First-principles data

Ho2Mg [Cmcm], (041) surface | r²SCAN+rVV10 | work function: 2.95 eV